First-principles data

r2SCAN+rVV10 predicts that tetragonal Si3Ge (112) [diamond structure (110)] on a silica (101) [P4_32_12] substrate, lattice match 2 has a minimum atom–atom distance between film and substrate of 1.65 Å.
r2SCAN+rVV10 gives tetragonal copper dialuminide (101) on a tetragonal K2HgO2 (001) substrate, lattice match 2 (remark: this method failed a lab check: work of separation) a work of separation per unit area of 0.490 J/m².
r2SCAN+rVV10 predicts that Cu3Au (111) on yttrium disilicate (111) (remark: this method failed a lab check: a work of adhesion's change between two substrates) has an interface separation energy of 0.840 J/m², a work of adhesion (lesser of the work of separation and twice the metal surface energy) of 0.839 J/m² and a contact angle of 119 degrees.
r2SCAN+rVV10 gives Fd-3m Bi2Ir2O7(100) on Fm-3m TaN(100) a work of separation per unit area of 3.36 J/m², a minimum atom–atom distance between film and substrate of 1.78 Å and a work function of Bi2Ir2O7 minus that of TaN of 1.86 eV.
r2SCAN+rVV10 gives cubic zinc sulfide (110) on a monoclinic tantalum oxynitride (100) substrate a work of separation per unit area of 0.341 J/m², a minimum atom–atom distance between film and substrate of 2.09 Å and an interfacial dipole of 0.372 eV.
r2SCAN+rVV10 with HSE06 band edges gives an orthorhombic platinum tetrafluoride (010)/monoclinic SrGa4O7 (100) junction a valence band discontinuity ΔEv (positive if higher in PtF4) of -0.707 eV and a conduction band discontinuity ΔEc (positive if higher in PtF4) of -1.78 eV.
r2SCAN+rVV10 with HSE06 band edges gives Pnma LaYO3(100) on Ibam SiS2(010) a valence band discontinuity ΔEv (positive if higher in LaYO3) of 0.522 eV and a conduction band discontinuity ΔEc (positive if higher in LaYO3) of 3.00 eV.
a dielectric-dependent hybrid + SOC predicts that the bismuth scandate/lead zirconate heterojunction on LaInO3(001) has a valence band discontinuity ΔEv (positive if higher in BiScO3) of -0.229 eV, a calculated Eg(BiScO3) of 3.42 eV and a calculated Eg(PbZrO3) of 3.54 eV.
r2SCAN+rVV10 with HSE06 band edges gives a cubic boron phosphide (100)/monoclinic LSO (10-1) junction, lattice match 2 a valence band discontinuity ΔEv (positive if higher in BP) of 4.56 eV and a conduction band discontinuity ΔEc (positive if higher in BP) of -0.00698 eV.
r2SCAN+rVV10 predicts that Fm-3m Pt(111) on C2/m Sc2Si2O7(110) has a minimum atom–atom distance between film and substrate of 2.13 Å and an interfacial dipole of 0.975 eV.
r2SCAN+rVV10 gives Cu3Au (111) on calcium molybdate (001) a metal–substrate distance of 2.33 Å.
DFT-r2SCAN predicts that a nickel monosilicide contact to silicon (110), with Se segregated at the interface has a specific interface energy γi of 1.19 J/m².
a dielectric-dependent hybrid + SOC gives YScO3/SrTiO3 on YAl0.25Lu0.75O3(001) a valence band discontinuity ΔEv (positive if higher in YScO3) of -0.286 eV, a calculated Eg(YScO3) of 6.59 eV and a calculated Eg(SrTiO3) of 3.38 eV.
r2SCAN+rVV10 with HSE06 band edges predicts that a rhombohedral lanthanum aluminate (10-14)/perovskite lanthanum rhodate (100) junction has a valence band discontinuity ΔEv (positive if higher in LaAlO3) of -1.35 eV and a conduction band discontinuity ΔEc (positive if higher in LaAlO3) of 1.75 eV.
r2SCAN+rVV10 gives fcc gold (110) on a monoclinic Ba3As14 (010) substrate a minimum atom–atom distance between film and substrate of 2.51 Å and an interfacial dipole of 0.457 eV.
r2SCAN+rVV10 predicts that cubic ScNiSb (110) on a cubic beryllium selenide (110) substrate has a work of separation per unit area of 0.783 J/m², a minimum atom–atom distance between film and substrate of 2.25 Å and an interfacial dipole of -0.534 eV.